First-principles data

## Mo4Rh2AlNi (No. 123)
HSE06 results
remark: doubtful: it includes the strain energy of another functional's geometry
enthalpy of mixing ΔH_mix from the P4/mmm end members Mo2RhAl and Mo2RhNi: -23.87 meV per atom